{"formula": "Ti2O3", "sg": "Pbcn, no. 60", "xc": "PBEsol", "net magnetization [Bohr magnetons per atom]": 0.0}
{"formula": "In2SbTe", "sg": "P4/mmm, no. 123", "xc": "r2SCAN+rVV10", "net magnetization [Bohr magnetons per atom]": 0.0}
{"formula": "Ta3SiC2S4", "sg": "P-3m1, no. 164", "xc": "r2SCAN+rVV10", "net magnetization [Bohr magnetons per atom]": 0.0}
{"formula": "ThCr2Si2-type Ir2YSi2", "xc": "PBEsol", "net magnetization [Bohr magnetons per atom]": 0.0}
{"formula": "ThSiS", "sg": "P4/nmm, no. 129", "xc": "r2SCAN", "net magnetization [Bohr magnetons per atom]": 0.0}
{"formula": "ordered Ba0.5Sr0.5Cu2", "sg": "P6/mmm, no. 191", "xc": "r2SCAN", "net magnetization [Bohr magnetons per atom]": 0.0}
{"formula": "Cu3Na3P2", "sg": "P-3m1, no. 164", "xc": "r2SCAN+rVV10", "net magnetization [Bohr magnetons per atom]": 0.0}
{"formula": "Li4H", "sg": "P-3m1, no. 164", "xc": "r2SCAN+rVV10", "net magnetization [Bohr magnetons per atom]": 0.0}